{"formula": "NiIrGe2", "sg": "Pmc2_1, no. 26", "case": "(010) slab, 11.9 Å film", "xc": "hybrid DFT (HSE06)", "DOS near EF (about ±0.2 eV) [states/eV per atom]": 0.227}